Simulation summary

hafnium tungsten oxide (HfWO4) (I4_1md), (1 0 0)-oriented surface, film thickness 10.2 Å by r2SCAN+rVV10 -> E_surf 1.39 J m⁻²
YRh2B2C (I4/mmm), (1 0 0)-oriented surface, film thickness 3.7 Å by HISS+SOC (remark: doubtful: it includes the strain energy of another functional's geometry) -> E_surf 1.99 J m⁻²